Calculated properties

Crystal; Symmetry; Theory; K_0 [GPa]; experiment
In8PAs7; I-42m; MACE-MPA-0+D3(BJ) (machine-learned potential); 60; -
Cr2MnAs3; P-3m1, no. 164; SevenNet-0 (machine-learned potential); 67; -
CsGeI2Br; P4/mmm; GGA-PBEsol; 23; -
MnPtAs; F-43m; PET-OMat-S (machine-learned potential); 113; -
SnSi3C2Ge2; Pm, no. 6; SevenNet-0 (machine-learned potential); 97; -
2H-WSe2; P63/mmc, no. 194; PET-MAD-S 1.6+D3(BJ) (machine-learned potential); 41; bulk modulus 72 GPa
Al3P2As; P3m1, no. 156; PET-OMat-S (machine-learned potential); 77; -
ordered Hg0.5Zn0.5Se; P3m1, no. 156; Stillinger-Weber (force field); 59; -